Computed values

formula  system  theory  remark  log10 θ_eq of the intact molecule at 250 °C, neglecting reactions
amorphous SiO2 with 4.1 OH per nm²  tetrakis(dimethylamido)titanium adsorbed on a full inhibitor layer of bis(dimethylamino)dimethylsilane (bound by SiMe2(NMe2)2 + H* → SiC4H12N* + C2H7N; 2.1 per nm²), less one molecule per cell,, 1.45 nm² cell, gas at 10 Pa  transition-state theory on optB88-vdW//r2SCAN+rVV10  not checked against measurements; one patch of a glass that a learned potential made; the reference layer relaxed to a lower form; the slab has a lower form; with estimated vibrations  -5.9
bare Ru(0001) surface  HfCl4 adsorbed on a full inhibitor layer of bis(dimethylamino)dimethylsilane (bound by SiMe2(NMe2)2 → SiC6H17N2* + ½ H2; 1.9 per nm²), 1.57 nm² cell, gas at 10 Pa  transition-state theory on optB88-vdW//r2SCAN+rVV10  not checked against measurements; with estimated vibrations  -5.8